Simulation summary

r²SCAN+rVV10 with HSE06 band edges predicts that Er_As in monoclinic arsenic triselenide (As2Se3) (#12) (site 4i (6 × Se at mean 2.68 Å), chemical potentials Δμ(Er) = 0 eV and Δμ(As) = 0 eV referenced to the elements) (remark: the guest's 4f shell is frozen; not checked against measurements) has a formation energy with Fermi level at valence band top (charge +2) of -4.16 eV, a formation energy with Fermi level at valence band top (charge 0) of -4.72 eV and a formation energy with Fermi level in mid gap of -4.72 eV.